[r2SCAN] YPdSn in P-62m: electron phonon coupling lambda = 0.21, three lowest branches share of lambda = 30 %, superconducting temperature = 0.00 K, superconducting temperature anisotropic = 0.00 K, Sommerfeld coefficient with phonon enhancement = 2.9 mJ/(K² mol of formula units), states of both spins at Fermi level = 0.34 per eV per atom
[r2SCAN] fluorite-type cobalt disilicide in No. 225: electron phonon coupling lambda = 0.39, three lowest branches share of lambda = 52 %, superconducting temperature = 0.40 K, superconducting temperature anisotropic = 0.48 K, superconducting temperature by McMillan's formula = 0.48 K, superconducting temperature by Allen and Dynes formula = 0.49 K [experimental value: superconducting temperature = 1.4 K (CaF2 type, solid rods, approximate value)]
[PBEsol + SOC] MgZrBi in No. 129: electron phonon coupling lambda = 0.10, three lowest branches share of lambda = 20 %, superconducting temperature = 0.00 K, superconducting temperature anisotropic = 0.00 K, Sommerfeld coefficient with phonon enhancement = 1.9 mJ/(K² mol of formula units), states of both spins at Fermi level = 0.24 per eV per atom
[r2SCAN] Sc2InS in No. 166: electron phonon coupling lambda = 0.32, three lowest branches share of lambda = 46 %, superconducting temperature = 0.00 K, superconducting temperature anisotropic = 0.00 K, Sommerfeld coefficient with phonon enhancement = 6.1 mJ/(K² mol of formula units), states of both spins at Fermi level = 0.49 per eV per atom
[r2SCAN] LaCoSi3 in No. 107: electron phonon coupling lambda = 0.39, three lowest branches share of lambda = 17 %, superconducting temperature = 0.40 K, superconducting temperature anisotropic = 0.60 K, superconducting temperature by McMillan's formula = 0.46 K, superconducting temperature by Allen and Dynes formula = 0.47 K
[r2SCAN] Sc4Ru7Ge6 in Im-3m: electron phonon coupling lambda = 0.37, three lowest branches share of lambda = 9 %, superconducting temperature = 0.17 K, superconducting temperature anisotropic = 0.16 K, superconducting temperature by McMillan's formula = 0.19 K, superconducting temperature by Allen and Dynes formula = 0.19 K
[PBEsol + SOC] W3Mo in No. 71: electron phonon coupling lambda = 0.29, three lowest branches share of lambda = 24 %, superconducting temperature = 0.00 K, superconducting temperature anisotropic = 0.00 K, Sommerfeld coefficient with phonon enhancement = 5.3 mJ/(K² mol of formula units), states of both spins at Fermi level = 0.44 per eV per atom
[PBEsol + SOC] η-AuSn4 in No. 68: electron phonon coupling lambda = 0.71, three lowest branches share of lambda = 26 %, superconducting temperature = 2.1 K, superconducting temperature anisotropic = 2.1 K, superconducting temperature by McMillan's formula = 2.3 K, superconducting temperature by Allen and Dynes formula = 2.4 K [experimental value: AuSn4 (orthorhombic, Aea2): superconducting temperature = 2.38 K]
[r2SCAN] Y5As4P in No. 87: electron phonon coupling lambda = 0.10, three lowest branches share of lambda = 5 %, superconducting temperature = 0.00 K, superconducting temperature anisotropic = 0.00 K, Sommerfeld coefficient with phonon enhancement = 1.9 mJ/(K² mol of formula units), states of both spins at Fermi level = 0.07 per eV per atom
[r2SCAN] Ti4GaC3 MAX phase: electron phonon coupling lambda = 0.20, three lowest branches share of lambda = 31 %, superconducting temperature = 0.00 K, superconducting temperature anisotropic = 0.00 K, Sommerfeld coefficient with phonon enhancement = 4.8 mJ/(K² mol of formula units), states of both spins at Fermi level = 0.21 per eV per atom
[r2SCAN] Ni3In2Sn in No. 191: electron phonon coupling lambda = 0.21, three lowest branches share of lambda = 23 %, superconducting temperature = 0.00 K, superconducting temperature anisotropic = 0.00 K, Sommerfeld coefficient with phonon enhancement = 11 mJ/(K² mol of formula units), states of both spins at Fermi level = 0.64 per eV per atom
[r2SCAN] V2WMo2 in R-3m: electron phonon coupling lambda = 0.25, three lowest branches share of lambda = 24 %, superconducting temperature = 0.00 K, superconducting temperature anisotropic = 0.00 K, Sommerfeld coefficient with phonon enhancement = 8.3 mJ/(K² mol of formula units), states of both spins at Fermi level = 0.56 per eV per atom